First-principles data

Mg$_2$ZnS$_3$ (space group Cc, monoclinic), missing sulfur atom (VS), site at 0.38 0.08 0.13, multiplicity 4, Wyckoff letter a | HSE06 hybrid DFT | transition level above valence band (+2/0) 2.20 eV | transition level below conduction band (+2/0) 1.89 eV | transition level above valence band (0/-1) 3.79 eV | transition level below conduction band (0/-1) 0.31 eV | transition level above valence band (-1/-2) 3.98 eV | transition level below conduction band (-1/-2) 0.12 eV